{"compound": "Ba₂MgO₆S", "space_group": "Fm-3m", "system": "using the Sr₂MgSO₆ cell parameters", "method": "DFT (PBEsol)", "mean nearest-neighbor separation [Å]": 1.918, "average of the 12 shortest interatomic distances from the Ba site [Å]": 2.663}